* cubic BAs: GGA-PBE static dielectric constant 10.0
* tetragonal NaYZnN2 in I4mm, no. 107: GGA-PBE (remark: doubtful) static dielectric constant 20.7
* tetragonal Ba2F2BrI in P4mm, no. 99: r²SCAN static dielectric constant 8.8
* GaScIn2O6 in R3: GGA-PBEsol static dielectric constant 15.1
* rock-salt NaF in Fm-3m: r2SCAN+D4 static dielectric constant 4.6; vs expt.: static permittivity = 5 (298 K)
* Mg4Zn2S3Te3 in Cm: r²SCAN static dielectric constant 8.2
* rhombohedral BaTiO3 in R3m: DFT-LDA static dielectric constant 82.1; vs expt.: static permittivity = 500 (trigonal perovskite, 173 to 203 K, approximate, below 100 MHz)
* tetragonal ordered SrHf0.25Ti0.25Zr0.5O3 in P4/m, no. 83: GGA-PBEsol static dielectric constant 89.5
* monoclinic Li6AsPO8 in Pm, no. 6: GGA-PBEsol static dielectric constant 5.7
* monoclinic InGaScAlO6 in Cm, no. 8: GGA-PBE static dielectric constant 13.6
* orthorhombic TiSiO4 in Cmmm, no. 65: r²SCAN (remark: doubtful: two programs disagree under PBEsol) static dielectric constant 61.9; vs expt.: Ti0.5Si0.5O2 (alloy): static permittivity = 23 (sol-gel film calcined at 600 C, 0.5 kHz to 13 MHz, approximate)
* tetragonal CdGa2Se4 in P-42m, no. 111: GGA-PBEsol (remark: doubtful) static dielectric constant 11.3; vs expt.: CdGa2Se4 (I-4): static permittivity = 8.2 (along c)